BaCu2O2 (space group I4_1/amd)
functional: DFT-PBEsol
theoretical smallest direct gap: 1.266 eV

Au6Sn5 (space group C2/c), (001) plane strained biaxially by +1.5%
functional: PET-OMat-S (machine-learned potential)
volume: 23.5 Å³/atom